Calculated properties

Task: estimate the DFT (r2SCAN) result for Ac2Sn2O7 (#74).
Answer: D_calc 8.23 g cm⁻³, formation energy with respect to competing phases 35 meV per atom and crystal binding energy relative to isolated atoms 5.77 eV per atom

Q: What does DFT (r2SCAN) give for LaRh2P2 (#129)?
A: The V/N is 17 Å3/atom.

Task: estimate the r2SCAN+rVV10 result for Rb2Te2S (#9).
Answer: magnetization M 0.0 μB per atom

Task: estimate the vdW-DF-cx result for La2TeI2 (R-3m).
Answer: formation enthalpy -1.5 eV per atom